{"formula": "tetragonal CsSrCl3", "case": "I-for-Cl substitution (ICl) (2-fold site), 1/18 substitution", "xc": "M05-2X", "theoretical widest gap near the Fermi level [eV]": 8.262, "theoretical gap between filled and empty levels [eV]": 8.262}
{"formula": "monoclinic Mn2Co4AlSn", "sg": "No. 12", "xc": "PBEsol+DMFT", "largest lasting moment of a d shell in the paramagnet [μB]": 3.371, "largest instantaneous moment of a d shell [μB]": 3.561}
{"formula": "SnGe13", "sg": "P1", "case": "As substituting for Ge (site 12 of 13), 1 in 26", "xc": "HSE", "remark": "doubtful: it includes the strain energy of another functional's geometry", "substitution energy [eV]": 0.71}
{"formula": "tetragonal CaCoSi", "sg": "No. 129", "xc": "r2SCAN+rVV10", "density of states within about 0.2 eV of the Fermi level [states/eV per atom]": 0.525}
{"formula": "La5YSb6", "sg": "C2/m", "case": "(010) surface, 20.4 Å film", "xc": "HISS", "density of states within about 0.2 eV of the Fermi level [states/eV per atom]": 0.104}
{"formula": "monoclinic Co2P2O7 (010) surface", "sg": "No. 14", "case": "14.5 Å thick layer", "xc": "HISS", "remark": "not the ground state", "theoretical band gap [eV]": 5.99}
{"formula": "hexagonal Ni3Sn (0001) surface", "sg": "No. 194", "case": "6.3 Å thick layer", "xc": "PET-OMat-S (machine-learned potential)", "surface energy [J/m²]": 1.39}
{"formula": "orthorhombic Ca2Pb (100) surface", "sg": "No. 62", "case": "14.7 Å thick layer", "xc": "GGA-PBEsol", "ionization energy [eV]": 2.78}